r²SCAN predicts that the point defect Gd_Y (site 2 of 3) in monoclinic Y2O3 (space group C2/m) (1 in 18) has a net spin moment of the cell of 7 μB and a largest spin moment on one atom of 6.909 μB.

DD-PBE0 predicts that the point defect Bi_Mn in CsMnCl3 (cesium manganese chloride) (space group Pm-3m) (1 in 8) has a net spin moment of the cell of 4 μB and a largest spin moment on one atom of 4.543 μB.

AM05 gives the point defect Mo_Mg in MgVO3 (magnesium vanadium oxide) (space group Cmcm) (16.7% Mo) a net spin moment of the cell of 8 μB and a largest spin moment on one atom of 1.240 μB.

EV93 predicts that the point defect Au_Mg (5-fold site) in Mg3BN3 (space group P4/mmm) (1 in 24) (remark: doubtful) has a net spin moment of the cell of 0.304 μB and a largest spin moment on one atom of 0.075 μB.

r²SCAN gives Si substituting for B in CsB3H3 (space group Fm-3m) (1 in 24) a net spin moment of the cell of 1 μB and a largest spin moment on one atom of 0.085 μB.

r²SCAN gives the point defect B_O in tetragonal BaO2 (1 in 16) a net spin moment of the cell of 1 μB and a largest spin moment on one atom of 0.080 μB.

r²SCAN predicts that the point defect Mg_Sn in stannite-type Ag2ZnSnS4 (1 in 4) (remark: doubtful: the moment doesn't fit the electron count, so bands are partly filled on this k-mesh) has a net spin moment of the cell of 0.673 μB and a largest spin moment on one atom of 0.055 μB.

r²SCAN gives the neutral point defect Vac_In (site 4 of 6) in In6AlAs2Sb5 (space group Cm) (42-atom cell) a net spin moment of the cell of 1.022 μB and a largest spin moment on one atom of 0.331 μB.